DFT results

[DFT (r2SCAN)] (100) tetragonal RhCu8 surface in No. 139: work function φ = 4.6 eV
[hybrid DFT (HSE06)] rhombohedral BaSn3O4 in No. 160: computed minimum direct band gap = 1.89 eV
[r2SCAN+U] monoclinic Cu2Fe2Ge4O13 in No. 11: computed minimum direct band gap = 2.66 eV, computed band gap with SOC = 2.65 eV
[r2SCAN+rVV10] (10-11) rhombohedral YBi3S6 surface in No. 148: γ_surf = 0.5 J m⁻²